Q: What does HSE06 give for a two-dimensional (2D) nanosheet of ZrTiSeS3O2 (+4% biaxial strain in its plane)?
A: The theoretical band-gap energy is 1.96 eV.

Task: estimate the r2SCAN result for AgInSe2 [R3m] (remark: doubtful).
Answer: ⟨vF⟩ 3.116 10⁵ m/s